Simulation summary

## Co8Ni3Pt5(114) surface in P4/mmm, tetragonal
DFT (r2SCAN) results
electron work function: 5.04 eV